First-principles data

We ran rev-vdW-DF2 on the reaction Si2Cl6* → SiCl2SiCl3* + Cl* on Ni-terminated δ-Ni2Si(100) (axes b < a < c) precovered with 13.4 Si per nm² (1.05 nm² cell) (remark: the saddle is mainly another motion than the bond's breaking) and found that its Si-Cl distance in the transition state (breaking bond) is 2.19 Å, its magnitude of the transition state's imaginary frequency (rigid slab) is 29 cm-1, its net Bader charge on the adsorbate in the transition state is -0.38 e and its zero-point correction to the forward barrier is -0.02 eV.